Q: What does r²SCAN give for a Ga atom (neighbours O at 1.88, 1.93 and 1.94 Å; H at 1.54 Å; nearest metal Ga at 2.76 Å; 1.54 Å from the defect) at an O vacancy holding one H (charge 0; as H on metal; the missing O was bonded to 3 Ga; nearest metals Ga at 1.6 Å, Ga at 1.8 Å, Ga at 2.3 Å, Ga at 3.3 Å and Ga at 3.7 Å) in Ga2O3 (amorphous) (remark: not checked against measurements; a learned potential made the glass; this method's Ga and In couplings were 30 to 70% too small in two measured radicals; the isotropic part lacks core polarization; this form is never the stable one in HSE06)?
A: The Fermi contact term of the ⁶⁹Ga nucleus is -95.0 MHz, the gallium-69 principal hyperfine value of least magnitude is -58.0 MHz, the intermediate-magnitude principal value of the ⁶⁹Ga hyperfine tensor is -112 MHz and the principal value of A(⁶⁹Ga) with the largest magnitude is -115 MHz.

Q: What does HSE06 on r2SCAN geometries give for a Ga atom (neighbours O at 1.83, 1.85, 1.86 and 1.89 Å; nearest metal Zn at 3.12 Å; 2.65 Å from the defect) at interstitial H (charge 0; as unbonded H; nearest metals Zn at 2.4 Å, Ga at 2.6 Å, Ga at 2.7 Å, Ga at 2.7 Å and Ga at 2.8 Å) in amorphous ternary oxide containing gallium and zinc in a mole ratio of 5 to 1 (remark: a learned potential made the glass; this method's Ga and In couplings were 30 to 70% too small in two measured radicals; the isotropic part lacks core polarization; this form is never the stable one in HSE06)?
A: The Fermi contact term of the ⁶⁹Ga nucleus is -30.5 MHz, the gallium-69 principal hyperfine value of least magnitude is -29.4 MHz, the intermediate-magnitude principal value of the ⁶⁹Ga hyperfine tensor is -30.6 MHz and the principal value of A(⁶⁹Ga) with the largest magnitude is -31.4 MHz.

Q: What does r²SCAN give for a Ga atom (neighbours O at 1.82, 1.84 and 1.85 Å; nearest metal In at 2.96 Å; 2.19 Å from the defect) at an O vacancy with one H 4.0 Å away (charge 0; as H on metal; the missing O was bonded to 2 In and 2 Ga; the metals nearest to the vacant site are In at 1.7 Å, Zn at 1.8 Å, Ga at 2.2 Å, Ga at 3.2 Å and Ga at 3.6 Å) in amorphous In-Ga-Zn oxide (In:Ga:Zn = 2:3:1) (remark: not checked against measurements; a learned potential made the glass; it may ionize in a larger cell; this method's Ga and In couplings were 30 to 70% too small in two measured radicals; the isotropic part lacks core polarization; this form is never the stable one in HSE06)?
A: The Fermi contact term of the ⁶⁹Ga nucleus is 625 MHz, the gallium-69 principal hyperfine value of least magnitude is 581 MHz, the intermediate-magnitude principal value of the ⁶⁹Ga hyperfine tensor is 588 MHz and the principal value of A(⁶⁹Ga) with the largest magnitude is 707 MHz.